Calculated properties

- an O vacancy with added F near the interface of amorphous HfO2 on amorphous InGaZn4O7, 0.2 Å into the amorphous HfO2 from interface 1: HSE (remark: one site in one model) net magnetic moment (spin only) in charge state +1 0.00 μ_B, shortest interatomic distance from the F atom to a bonded neighbour, Hf, charge state +1 2.156 Å, atomic charge of F in the intrinsic atomic orbital basis, charge state +1 -0.55 e
- N dangling bond (backed by two Si) with added H near the interface of nitrided SiO2 on Si0.75Ge0.25(110) strained to Si, 0.2 angstroms inside the Si₀.₇₅Ge₀.₂₅ from interface 2: HSE (remark: one site in one model) net magnetic moment (spin only) in charge state 0 0.00 μ_B
- oxygen vacancy with 2 adjacent Hf replaced by 2 La near the interface between amorphous HfO₂ and amorphous In₃GaZn₂O₈, 0.1 Å into the a-HfO₂ from interface 1: HSE (remark: one site in one model) net magnetic moment (spin only) in charge state +1 1 μ_B, maximum Hirshfeld spin moment on a single atom (O), charge state +1 0.62 μ_B
- Al on S's site in free-standing monolayer 2H-MoS2: HSE (remark: such sites, shapes and spins missed their lab check) total spin magnetization for charge state +1 2 μ_B, d_min(Al–S) in charge state +1 2.53 Å, Bader charge of Al for the defect in charge state +1 1.05 e, total spin magnetization for charge state 0 3 μ_B, d_min(Al–Mo) in charge state 0 2.75 Å, Bader charge of Al for the defect in charge state 0 0.82 e
- carbon atom replacing sulfur in a free-standing 1T-ZrS₂ monolayer: HSE (remark: the same atoms are lower as another defect; such sites, shapes and spins missed their lab check) total spin magnetization for charge state 0 0.0 μ_B, d_min(C–S) in charge state 0 1.86 Å, Bader charge of C for the defect in charge state 0 -1.35 e, total spin magnetization for charge state -1 1 μ_B, d_min(C–Zr) in charge state -1 2.16 Å, Bader charge of C for the defect in charge state -1 -1.42 e
- near-interface trivalent silicon (two Si back bonds, one O back bond), Al₂O₃ on Si(001), d = 0.6 Å into Si, interface 2: lower Si(001)/Al₂O₃: HSE (remark: one site in one model) net magnetic moment (spin only) in charge state 0 1 μ_B, shortest interatomic distance from the Si atom to a bonded neighbour, O, charge state 0 1.659 Å, atomic charge of Si in the intrinsic atomic orbital basis, charge state 0 0.51 e, maximum Hirshfeld spin moment on a single atom (Si), charge state 0 0.54 μ_B
- an extra Al atom in amorphous SiOₓ with x = 1.75, charge +3, mean over cells' lowest sites: r²SCAN (remark: the glass is a bond-switching model) M_tot 0 μ_B
- a vacancy of S in free-standing monolayer WS2 (2H) under 2% biaxial compression: HSE (remark: such sites, shapes and spins missed their lab check) total spin magnetization for charge state 0 0.0 μ_B, total spin magnetization for charge state -1 1 μ_B
- vacant Ga site with added H near the interface between amorphous Al₂O₃ and the amorphous InGa₃Zn₂O₈ beneath it, 2.2 Å into the a-InGa₃Zn₂O₈ from interface 1: HSE (remark: one site in one model) net magnetic moment (spin only) in charge state +2 2 μ_B, shortest interatomic distance from the H atom to a bonded neighbour, O, charge state +2 0.973 Å, atomic charge of H in the intrinsic atomic orbital basis, charge state +2 0.38 e, maximum Hirshfeld spin moment on a single atom (O), charge state +2 0.96 μ_B
- V_O–N complex near the a-Al₂O₃/bixbyite In₂O₃(001) interface, in the bixbyite In₂O₃ region, d = 2.4 Å from interface 1: HSE (remark: one site in one model) net magnetic moment (spin only) in charge state +2 1 μ_B, shortest interatomic distance from the N atom to a bonded neighbour, O, charge state +2 1.351 Å, atomic charge of N in the intrinsic atomic orbital basis, charge state +2 -0.32 e, maximum Hirshfeld spin moment on a single atom (N), charge state +2 0.61 μ_B
- near-interface trivalent silicon (two Si back bonds, one O back bond), SiO₂ on Si(001), located in Si, interface 1 at a distance of 1.3 Å: HSE (remark: one site in one model) net magnetic moment (spin only) in charge state +1 0.00 μ_B, shortest interatomic distance from the Si atom to a bonded neighbour, O, charge state +1 1.597 Å, atomic charge of Si in the intrinsic atomic orbital basis, charge state +1 0.84 e
- vacant N site near the junction of Si₃N₄ with the (001) surface of Si, a-Si₃N₄ side, 4.3 Å from interface 2, site with 3 Si nearest neighbors: HSE (remark: one site in one model) net magnetic moment (spin only) in charge state -1 0.00 μ_B, shortest Si-Si distance across the vacancy in charge state -1 2.47 Å